First-principles data

formula	space group	case	functional	remark	specific surface energy [J/m^2]
(10-10)-oriented Pt2B surface	P63/mmc	film thickness 7.6 Å	PBE	doubtful: the cells may differ in a second way, such as a distortion that only some of them made, so their differences needn't come from the stated change	1.14
(110)-oriented VCoSi surface	F-43m	film thickness 11.5 Å	MACE-MPA-0 (machine-learned potential)	-	2.06